| Compound | Symmetry | System | Functional | Surface energy σ [J m-2] |
|---|---|---|---|---|
| hexagonal NaPd3B(10-13) surface | P6/mmm, #191 | - | r2SCAN meta-GGA | 1.30 |
| C16 Zr2Ni | I4/mcm | (312) surface, no spin | r2SCAN+rVV10 | 2.15 |